Calculated properties

ZnCd₃SSe₃ in #38 by PET-OMat-S+D3(BJ) (machine-learned potential) -> bulk modulus B0 53 GPa
PbAtI in #8 by DFT-LDA -> bulk modulus B0 17 GPa
Ni₄Hf in #87 by SevenNet-l3i5 (machine-learned potential) -> bulk modulus B0 185 GPa
SnRhZrLi in #216 by DFT (PBEsol) -> bulk modulus B0 137 GPa
Ni2Pt2Ag5 in Immm by EAM (force field) -> bulk modulus B0 138 GPa
BaSrCrNbO6 in F-43m by r2SCAN meta-GGA (remark: not the ground state) -> bulk modulus B0 178 GPa
Co4Ni8Cu in C2/m by EAM (force field) -> bulk modulus B0 176 GPa
Zn₂Cd₃SeTe₄ in #44 by PET-MAD-S 1.6 (machine-learned potential) -> bulk modulus B0 43 GPa
PdCs₂H₆ in #225 by PET-MAD-S 1.6 (machine-learned potential) -> bulk modulus B0 12 GPa
RuCo₃Cr₁₂ in #202 by SevenNet-0 (machine-learned potential) -> bulk modulus B0 238 GPa
CuNb₂Si₂ in #71 by DFT (PBEsol) -> bulk modulus B0 199 GPa
In₂Ag₂MgBa in #164 by HSE06 hybrid DFT -> bulk modulus B0 43 GPa
Ca3AuIn3Si2 in P-62m by PET-MAD-S 1.6 (machine-learned potential) -> bulk modulus B0 57 GPa
Rh4CuNiAl6 in C2/m by PET-OMat-S (machine-learned potential) -> bulk modulus B0 167 GPa
Ga₂NiSc in #63 by PET-OMat-S (machine-learned potential) -> bulk modulus B0 104 GPa
FeScSi in #139 by DFT (PBEsol) -> bulk modulus B0 120 GPa
RhSbSe₄ in #12 by PET-MAD-S 1.6+D3(BJ) (machine-learned potential) -> bulk modulus B0 42 GPa
Pd3In in P63/mmc by MACE-MPA-0 (machine-learned potential) -> bulk modulus B0 131 GPa
CoMn₃Mo₂ in #166 by DFT (PBEsol) -> bulk modulus B0 306 GPa
Ag2CdP2S6 in C2/c by rVV10 -> bulk modulus B0 39 GPa
Ni₃Rh in #139 by DFT (PBEsol) -> bulk modulus B0 237 GPa
BSi₂As in #122 by DFT (PBEsol) -> bulk modulus B0 111 GPa
PdZnIr₂La₂ in #12 by DFT (PBEsol) -> bulk modulus B0 140 GPa
Cs2MgCrH6 in P-3m1 by DFT (PBEsol) -> bulk modulus B0 19 GPa